Calculated properties

Formula  Case  Functional  MBO(B–H) for the additional bond between reactants 1 and 2  Total Hirshfeld charge of the reactant 1 fragment [e]
the product complex of the gas-phase ligand exchange BHCl2 + AlH3 → BH2Cl + AlH2Cl  singlet  ωB97X-D3(BJ)  0.57  -0.23